Calculated properties

Si3H8* → SiH3SiH2* + SiH3* on tetragonal MoSi2(112) (Si-terminated) with 1.8 C6H6/nm² preadsorbed, cell cross-section 1.65 nm^2 | RPBE//rev-vdW-DF2 (remark: an adsorbed state may be short-lived; only an estimate, as no saddle converged) | reverse activation barrier from the separately adsorbed products: 1.60 eV